r2SCAN predicts that Ba₂Al₃GaO₈ (P3, trigonal) (remark: doubtful: the cell and its end members may not have kept one structure) has an E_mix (ref. BaAl₂O₄ and BaGa₂O₄, both P6322) of 1.681 meV per atom.
r2SCAN predicts that Ba₂AlGa₃O₈ (P3, trigonal) (remark: doubtful: the cell and its end members may not have kept one structure) has an E_mix (ref. BaAl₂O₄ and BaGa₂O₄, both P6322) of 1.780 meV per atom.
SevenNet-0+D3(BJ) (machine-learned potential) gives BaAlGaO4 (P63) (remark: doubtful: the cell and its end members may not have kept one structure) an E_mix (ref. BaAl₂O₄ and BaGa₂O₄, both P6322) of 2.334 meV per atom.